α-cristobalite SiO<sub>2</sub>(101) surface with a single-silanol density of 4.9 nm⁻², reaction O-Si(SiCl3)Cl2* + H2O + H2O → O-Si(SiCl3)Cl(OH)* + HCl + H2O (co-reactant's ligand exchange; following O-H* + Si2Cl6 → O-Si(SiCl3)Cl2* + HCl; the grafted Si is bonded to one O of the surface; SiCl3 = trichlorosilyl), 1.63 nm² cell by ωB97M-V//r²SCAN+rVV10 (remark: not checked against measurements) => joint adsorption energy of the two molecules in the pre-reaction state, bound if negative -1.10 eV, energy of the separated products relative to the separated reactants 0.06 eV, reaction energy ΔE, separated reactants → separated products, at the most favorable site found -0.27 eV, reaction energy ΔE, separated reactants → adsorbed products (before desorption) -0.67 eV, desorption energy E<sub>des</sub> of both volatile products 0.73 eV
(111) surface of silicon with every outermost atom terminated by a single hydrogen atom, etch step (*Si)SiH2Cl + HF(g) + H2O(g) → *SiH + H2O(g) + SiH2ClF(g) (HF breaking the last Si-Si back bond, with H2O as the proton's relay), 1.15 nm² cell by HSE06-D3(BJ)//r²SCAN+rVV10 (remark: not checked against measurements) => pre-reaction coadsorption energy of the two molecules (negative values indicate binding) -0.70 eV, ΔE<sub>rxn</sub> with reactants and products at infinite separation -0.77 eV, energy of the adsorbed products relative to the separated reactants -1.27 eV, combined desorption energy of the two volatile products 0.50 eV
NH<sub>2</sub>/NH-terminated β-Si<sub>3</sub>N<sub>4</sub>(0001) (6.0 NH<sub>2</sub>/nm², 6.0 NH/nm²), etch step (*N)2(*NH)HfF + HF(g) + H2O(g) → (*N)2HfF2···*NH2 + H2O(g) (HF adding across the Hf-N back bond (to *NH), with H2O as the proton's relay; Hf in place of the reacting Si atom; the site also has a dative bond to *NH), 1.50 nm² cell by r²SCAN+rVV10 (remark: not checked against measurements) => pre-reaction coadsorption energy of the two molecules (negative values indicate binding) -1.39 eV, ΔE<sub>rxn</sub> with reactants and products at infinite separation -1.73 eV, energy of the adsorbed products relative to the separated reactants -2.23 eV, desorption energy E<sub>des</sub> of the volatile product 0.50 eV
(111) surface of germanium with every outermost atom terminated by a single hydrogen atom, etch step (*Ge)3GeH + HF(g) + H2O(g) → (*Ge)2GeHF + *GeH + H2O(g) (HF breaking the Ge-Ge back bond, with H2O as the proton's relay), 1.25 nm² cell by HSE06-D3(BJ)//r²SCAN+rVV10 (remark: not checked against measurements) => pre-reaction coadsorption energy of the two molecules (negative values indicate binding) -0.64 eV, ΔE<sub>rxn</sub> with reactants and products at infinite separation 0.73 eV, energy of the adsorbed products relative to the separated reactants 0.45 eV, desorption energy E<sub>des</sub> of the volatile product 0.28 eV
fluorinated monoclinic HfO2(001), with 7.6 bridging F per nm², etch step *HfF2 + *O + HF(g) + H2O(g) → *HfF2-F + *O-H + H2O(g) (HF splitting its H-F bond over HfF2 and O, with H2O as the proton's relay), 1.06 nm² cell by ωB97M-V//r²SCAN+rVV10 (remark: not checked against measurements; the surface is metastable, as it has a lower form) => ΔE<sub>co</sub>-ads of the two molecules prior to reaction (negative means binding) -1.99 eV, ΔE (separated reactants → separated products) -1.66 eV, reaction energy before product desorption, relative to the separated reactants -2.26 eV, desorption energy of the product molecule 0.60 eV